We ran r²SCAN with a full core hole on an O atom (neighbours Zn at 1.94 Å (which has 4 O), Zn at 2.08 Å (6 O), In at 2.10 Å (6 O), Zn at 2.13 Å (5 O)) in amorphous InGaZnO₄ (a-InGaZnO₄) (non-defective cell, melt-quench realization 7, spectrum broadened by 1 eV, photon energies calibrated using the experimental ZnO peak) (remark: such values missed their lab check; a learned potential made the glass) and found that its onset of the O K-edge absorption (where the cross-section reaches 0.25 Mb) is 531.54 eV, its centroid of the O K-edge absorption (over 528 to 548 eV) is 538.66 eV, its peak energy of the O K-edge absorption (1st of 4 peaks) is 533.7 eV, its peak energy of the O K-edge absorption (2nd of 4 peaks) is 535.8 eV, its peak energy of the O K-edge absorption (3rd of 4 peaks) is 541.4 eV and its peak energy of the O K-edge absorption (4th of 4 peaks) is 544.2 eV.